Computed values

According to HSE03, a slab cut parallel to the (11-20) plane of BeS₂Zn (parent-cubic {110} orientation, with a thickness of about 7 Å) has a computed energy gap of 3.95 eV.